Simulation summary

| formula | symmetry | system | functional | remark | result |
|---|---|---|---|---|---|
| SrGaAlSe4 | #125 | (100) facet, 7.7 Å thick | r2SCAN meta-GGA | - | ionisation energy 6.40 eV |
| CuInSiSe4 | #5 | - | HSE06 hybrid DFT | - | volume per atom 25.5 A^3/atom |
| Mg2Rh5GaB2 | #127 | substitutional aluminum impurity at the boron site, on 1 of 8 sublattice sites | r2SCAN+SOC | doubtful: it includes the strain energy of another functional's geometry | substitution energy E_sub 0.85 eV |
| TiCoAl | #107 | substitutional niobium impurity at the titanium site, on 1 of 9 sublattice sites | DFT-LDA | - | density of electronic states g(E) within roughly 0.4 eV on either side of the Fermi level 0.954 states/eV per atom |